Relaxed structures from a DFT study of BAs (F-43m); under a constant hydrostatic pressure of 4 GPa, in tension along [100]

They can include metastable forms, forms that only their symmetry keeps from distorting, and reference structures, such as a clean host or a free molecule. Many lattices were held, and may come from another functional.

The crystal (BAs), relaxed in r2SCAN with its tensile strain held at 1% and its other strains free, under a hydrostatic pressure of 4 GPa:
{"group": "I-4m2", "cell": {"a": 3.347, "c": 4.791}, "sites": [["As", "2d", 0, 0.5, 0.75], ["B", "2a", 0, 0, 0]]}

The crystal (BAs), relaxed in r2SCAN with its tensile strain held at 2.5% and its other strains free, under a hydrostatic pressure of 4 GPa:
{"group": "I-4m2", "cell": {"a": 3.338, "c": 4.862}, "sites": [["As", "2d", 0, 0.5, 0.75], ["B", "2a", 0, 0, 0]]}

The crystal (BAs), relaxed in r2SCAN with its tensile strain held at 5% and its other strains free, under a hydrostatic pressure of 4 GPa:
{"group": "I-4m2", "cell": {"a": 3.325, "c": 4.98}, "sites": [["As", "2d", 0, 0.5, 0.75], ["B", "2a", 0, 0, 0]]}

The crystal (BAs), relaxed in r2SCAN with its tensile strain held at 7.5% and its other strains free, under a hydrostatic pressure of 4 GPa:
{"group": "I-4m2", "cell": {"a": 3.314, "c": 5.099}, "sites": [["As", "2d", 0, 0.5, 0.75], ["B", "2a", 0, 0, 0]]}

The crystal (BAs), relaxed in r2SCAN with its tensile strain held at 10% and its other strains free, under a hydrostatic pressure of 4 GPa:
{"group": "I-4m2", "cell": {"a": 3.306, "c": 5.218}, "sites": [["As", "2d", 0, 0.5, 0.75], ["B", "2a", 0, 0, 0]]}

The crystal (BAs), relaxed in r2SCAN with its tensile strain held at 12.5% and its other strains free, under a hydrostatic pressure of 4 GPa:
{"group": "I-4m2", "cell": {"a": 3.3, "c": 5.336}, "sites": [["As", "2d", 0, 0.5, 0.75], ["B", "2a", 0, 0, 0]]}

The crystal (BAs), relaxed in r2SCAN with its tensile strain held at 15% and its other strains free, under a hydrostatic pressure of 4 GPa:
{"group": "I-4m2", "cell": {"a": 3.296, "c": 5.455}, "sites": [["As", "2d", 0, 0.5, 0.75], ["B", "2a", 0, 0, 0]]}

The crystal (BAs), relaxed in r2SCAN with its tensile strain held at 17.5% and its other strains free, under a hydrostatic pressure of 4 GPa:
{"group": "I-4m2", "cell": {"a": 3.292, "c": 5.573}, "sites": [["As", "2d", 0, 0.5, 0.75], ["B", "2a", 0, 0, 0]]}

The crystal (BAs), relaxed in r2SCAN with its tensile strain held at 20% and its other strains free, under a hydrostatic pressure of 4 GPa:
{"group": "I-4m2", "cell": {"a": 3.292, "c": 5.692}, "sites": [["As", "2d", 0, 0.5, 0.75], ["B", "2a", 0, 0, 0]]}

The crystal (BAs), relaxed in r2SCAN with its tensile strain held at 22.5% and its other strains free, under a hydrostatic pressure of 4 GPa:
{"group": "I-4m2", "cell": {"a": 3.294, "c": 5.81}, "sites": [["As", "2d", 0, 0.5, 0.75], ["B", "2a", 0, 0, 0]]}

The crystal (BAs), relaxed in r2SCAN with its tensile strain held at 25% and its other strains free, under a hydrostatic pressure of 4 GPa:
{"group": "I-4m2", "cell": {"a": 3.295, "c": 5.929}, "sites": [["As", "2d", 0, 0.5, 0.75], ["B", "2a", 0, 0, 0]]}

The crystal (BAs), relaxed in r2SCAN with its tensile strain held at 27.5% and its other strains free, under a hydrostatic pressure of 4 GPa:
{"group": "I-4m2", "cell": {"a": 3.295, "c": 6.048}, "sites": [["As", "2d", 0, 0.5, 0.75], ["B", "2a", 0, 0, 0]]}

The crystal (BAs), relaxed in r2SCAN with its tensile strain held at 30% and its other strains free, under a hydrostatic pressure of 4 GPa:
{"group": "I-4m2", "cell": {"a": 3.293, "c": 6.166}, "sites": [["As", "2d", 0, 0.5, 0.75], ["B", "2a", 0, 0, 0]]}

The crystal (BAs), relaxed in r2SCAN with its tensile strain held at 35% and its other strains free, under a hydrostatic pressure of 4 GPa:
{"group": "I-4m2", "cell": {"a": 3.274, "c": 6.403}, "sites": [["As", "2d", 0, 0.5, 0.75], ["B", "2a", 0, 0, 0]]}

The crystal (BAs), relaxed in r2SCAN with its tensile strain held at 37.5% and its other strains free, under a hydrostatic pressure of 4 GPa:
{"group": "I-4m2", "cell": {"a": 3.251, "c": 6.522}, "sites": [["As", "2d", 0, 0.5, 0.75], ["B", "2a", 0, 0, 0]]}

The crystal (BAs), relaxed in r2SCAN with its tensile strain held at 32.5% and its other strains free, under a hydrostatic pressure of 4 GPa:
{"group": "I-4m2", "cell": {"a": 3.283, "c": 6.285}, "sites": [["As", "2d", 0, 0.5, 0.75], ["B", "2a", 0, 0, 0]]}

The crystal (BAs), relaxed in PBEsol with its tensile strain held at 1% and its other strains free, under a hydrostatic pressure of 4 GPa:
{"group": "I-4m2", "cell": {"a": 3.333, "c": 4.771}, "sites": [["As", "2d", 0, 0.5, 0.75], ["B", "2a", 0, 0, 0]]}

The crystal (BAs), relaxed in PBEsol with its tensile strain held at 2.5% and its other strains free, under a hydrostatic pressure of 4 GPa:
{"group": "I-4m2", "cell": {"a": 3.323, "c": 4.842}, "sites": [["As", "2d", 0, 0.5, 0.75], ["B", "2a", 0, 0, 0]]}

The crystal (BAs), relaxed in PBEsol with its tensile strain held at 5% and its other strains free, under a hydrostatic pressure of 4 GPa:
{"group": "I-4m2", "cell": {"a": 3.308, "c": 4.96}, "sites": [["As", "2d", 0, 0.5, 0.75], ["B", "2a", 0, 0, 0]]}

The crystal (BAs), relaxed in PBEsol with its tensile strain held at 7.5% and its other strains free, under a hydrostatic pressure of 4 GPa:
{"group": "I-4m2", "cell": {"a": 3.296, "c": 5.078}, "sites": [["As", "2d", 0, 0.5, 0.75], ["B", "2a", 0, 0, 0]]}

The crystal (BAs), relaxed in PBEsol with its tensile strain held at 10% and its other strains free, under a hydrostatic pressure of 4 GPa:
{"group": "I-4m2", "cell": {"a": 3.287, "c": 5.196}, "sites": [["As", "2d", 0, 0.5, 0.75], ["B", "2a", 0, 0, 0]]}

The crystal (BAs), relaxed in PBEsol with its tensile strain held at 12.5% and its other strains free, under a hydrostatic pressure of 4 GPa:
{"group": "I-4m2", "cell": {"a": 3.279, "c": 5.315}, "sites": [["As", "2d", 0, 0.5, 0.75], ["B", "2a", 0, 0, 0]]}

The crystal (BAs), relaxed in PBEsol with its tensile strain held at 15% and its other strains free, under a hydrostatic pressure of 4 GPa:
{"group": "I-4m2", "cell": {"a": 3.274, "c": 5.433}, "sites": [["As", "2d", 0, 0.5, 0.75], ["B", "2a", 0, 0, 0]]}

The crystal (BAs), relaxed in PBEsol with its tensile strain held at 17.5% and its other strains free, under a hydrostatic pressure of 4 GPa:
{"group": "I-4m2", "cell": {"a": 3.27, "c": 5.551}, "sites": [["As", "2d", 0, 0.5, 0.75], ["B", "2a", 0, 0, 0]]}

The crystal (BAs), relaxed in PBEsol with its tensile strain held at 20% and its other strains free, under a hydrostatic pressure of 4 GPa:
{"group": "I-4m2", "cell": {"a": 3.267, "c": 5.669}, "sites": [["As", "2d", 0, 0.5, 0.75], ["B", "2a", 0, 0, 0]]}

The crystal (BAs), relaxed in PBEsol with its tensile strain held at 22.5% and its other strains free, under a hydrostatic pressure of 4 GPa:
{"group": "I-4m2", "cell": {"a": 3.264, "c": 5.787}, "sites": [["As", "2d", 0, 0.5, 0.75], ["B", "2a", 0, 0, 0]]}

The crystal (BAs), relaxed in PBEsol with its tensile strain held at 25% and its other strains free, under a hydrostatic pressure of 4 GPa:
{"group": "I-4m2", "cell": {"a": 3.264, "c": 5.905}, "sites": [["As", "2d", 0, 0.5, 0.75], ["B", "2a", 0, 0, 0]]}

The crystal (BAs), relaxed in PBEsol with its tensile strain held at 27.5% and its other strains free, under a hydrostatic pressure of 4 GPa:
{"group": "I-4m2", "cell": {"a": 3.257, "c": 6.023}, "sites": [["As", "2d", 0, 0.5, 0.75], ["B", "2a", 0, 0, 0]]}

The crystal (BAs), relaxed in PBEsol with its tensile strain held at 32.5% and its other strains free, under a hydrostatic pressure of 4 GPa:
{"group": "I-4m2", "cell": {"a": 3.229, "c": 6.259}, "sites": [["As", "2d", 0, 0.5, 0.75], ["B", "2a", 0, 0, 0]]}

The crystal (BAs), relaxed in PBEsol with its tensile strain held at 35% and its other strains free, under a hydrostatic pressure of 4 GPa:
{"group": "I-4m2", "cell": {"a": 3.207, "c": 6.377}, "sites": [["As", "2d", 0, 0.5, 0.75], ["B", "2a", 0, 0, 0]]}

The crystal (BAs), relaxed in PBEsol with its tensile strain held at 30% and its other strains free, under a hydrostatic pressure of 4 GPa:
{"group": "I-4m2", "cell": {"a": 3.245, "c": 6.141}, "sites": [["As", "2d", 0, 0.5, 0.75], ["B", "2a", 0, 0, 0]]}

The crystal (BAs), relaxed in RPBE with its tensile strain held at 1% and its other strains free, under a hydrostatic pressure of 4 GPa:
{"group": "I-4m2", "cell": {"a": 3.381, "c": 4.839}, "sites": [["As", "2d", 0, 0.5, 0.75], ["B", "2a", 0, 0, 0]]}

The crystal (BAs), relaxed in RPBE with its tensile strain held at 2.5% and its other strains free, under a hydrostatic pressure of 4 GPa:
{"group": "I-4m2", "cell": {"a": 3.372, "c": 4.911}, "sites": [["As", "2d", 0, 0.5, 0.75], ["B", "2a", 0, 0, 0]]}

The crystal (BAs), relaxed in RPBE with its tensile strain held at 5% and its other strains free, under a hydrostatic pressure of 4 GPa:
{"group": "I-4m2", "cell": {"a": 3.359, "c": 5.03}, "sites": [["As", "2d", 0, 0.5, 0.75], ["B", "2a", 0, 0, 0]]}

The crystal (BAs), relaxed in RPBE with its tensile strain held at 7.5% and its other strains free, under a hydrostatic pressure of 4 GPa:
{"group": "I-4m2", "cell": {"a": 3.348, "c": 5.15}, "sites": [["As", "2d", 0, 0.5, 0.75], ["B", "2a", 0, 0, 0]]}

The crystal (BAs), relaxed in RPBE with its tensile strain held at 10% and its other strains free, under a hydrostatic pressure of 4 GPa:
{"group": "I-4m2", "cell": {"a": 3.339, "c": 5.27}, "sites": [["As", "2d", 0, 0.5, 0.75], ["B", "2a", 0, 0, 0]]}

The crystal (BAs), relaxed in RPBE with its tensile strain held at 12.5% and its other strains free, under a hydrostatic pressure of 4 GPa:
{"group": "I-4m2", "cell": {"a": 3.334, "c": 5.39}, "sites": [["As", "2d", 0, 0.5, 0.75], ["B", "2a", 0, 0, 0]]}

The crystal (BAs), relaxed in RPBE with its tensile strain held at 15% and its other strains free, under a hydrostatic pressure of 4 GPa:
{"group": "I-4m2", "cell": {"a": 3.33, "c": 5.509}, "sites": [["As", "2d", 0, 0.5, 0.75], ["B", "2a", 0, 0, 0]]}

The crystal (BAs), relaxed in RPBE with its tensile strain held at 17.5% and its other strains free, under a hydrostatic pressure of 4 GPa:
{"group": "I-4m2", "cell": {"a": 3.326, "c": 5.629}, "sites": [["As", "2d", 0, 0.5, 0.75], ["B", "2a", 0, 0, 0]]}

The crystal (BAs), relaxed in RPBE with its tensile strain held at 20% and its other strains free, under a hydrostatic pressure of 4 GPa:
{"group": "I-4m2", "cell": {"a": 3.326, "c": 5.749}, "sites": [["As", "2d", 0, 0.5, 0.75], ["B", "2a", 0, 0, 0]]}

The crystal (BAs), relaxed in RPBE with its tensile strain held at 22.5% and its other strains free, under a hydrostatic pressure of 4 GPa:
{"group": "I-4m2", "cell": {"a": 3.327, "c": 5.869}, "sites": [["As", "2d", 0, 0.5, 0.75], ["B", "2a", 0, 0, 0]]}

The crystal (BAs), relaxed in RPBE with its tensile strain held at 25% and its other strains free, under a hydrostatic pressure of 4 GPa:
{"group": "I-4m2", "cell": {"a": 3.328, "c": 5.989}, "sites": [["As", "2d", 0, 0.5, 0.75], ["B", "2a", 0, 0, 0]]}

The crystal (BAs), relaxed in RPBE with its tensile strain held at 27.5% and its other strains free, under a hydrostatic pressure of 4 GPa:
{"group": "I-4m2", "cell": {"a": 3.327, "c": 6.108}, "sites": [["As", "2d", 0, 0.5, 0.75], ["B", "2a", 0, 0, 0]]}

The crystal (BAs), relaxed in RPBE with its tensile strain held at 30% and its other strains free, under a hydrostatic pressure of 4 GPa:
{"group": "I-4m2", "cell": {"a": 3.324, "c": 6.228}, "sites": [["As", "2d", 0, 0.5, 0.75], ["B", "2a", 0, 0, 0]]}

The crystal (BAs), relaxed in RPBE with its tensile strain held at 35% and its other strains free, under a hydrostatic pressure of 4 GPa:
{"group": "I-4m2", "cell": {"a": 3.298, "c": 6.468}, "sites": [["As", "2d", 0, 0.5, 0.75], ["B", "2a", 0, 0, 0]]}

The crystal (BAs), relaxed in RPBE with its tensile strain held at 37.5% and its other strains free, under a hydrostatic pressure of 4 GPa:
{"group": "I-4m2", "cell": {"a": 3.27, "c": 6.587}, "sites": [["As", "2d", 0, 0.5, 0.75], ["B", "2a", 0, 0, 0]]}

The crystal (BAs), relaxed in RPBE with its tensile strain held at 32.5% and its other strains free, under a hydrostatic pressure of 4 GPa:
{"group": "I-4m2", "cell": {"a": 3.312, "c": 6.348}, "sites": [["As", "2d", 0, 0.5, 0.75], ["B", "2a", 0, 0, 0]]}
